amorphous HfO2 with 6.7 OH per nm², reaction [C5H7O2]* + HfCl4 → Cl* + [C5H7O2]HfCl3* at a full inhibitor layer of acetylacetone (enol) (bound by Hacac + OH* → C5H7O2* + H2O; 3.3 per nm²), 1.19 nm² cell, gas at 10 Pa | transition-state theory on optB88-vdW//r2SCAN+rVV10 (remark: not checked against measurements; from a constrained structure, not a true saddle; one patch of a glass that a learned potential made; the top may be a constrained point on the way into the layer; with estimated vibrations) | log10 of the site-normalized forward reaction rate in s⁻¹ at 250 °C, treating the reaction as irreversible: 3.9
clean (100)-oriented TiN surface, reaction [C6H5S]* + MoCl5 → Cl* + [C6H5S]MoCl4* at a full inhibitor layer of benzenethiol (bound by PhSH → C6H5S* + ½ H2; 2.8 per nm²), 1.78 nm² cell, gas at 10 Pa | transition-state theory on rev-vdW-DF2//r2SCAN+rVV10 (remark: not checked against measurements; from a constrained structure, not a true saddle; no saddle was found; with estimated vibrations) | log10 of the site-normalized forward reaction rate in s⁻¹ at 400 °C, treating the reaction as irreversible: 4.1